BaSnF4 (P4/nmm), scheme: MBD-FI, parts: layers
functional: HSE06+TS (on r²SCAN+rVV10's structures)
exfoliation energy in HSE06+TS: 29.9 meV/Å²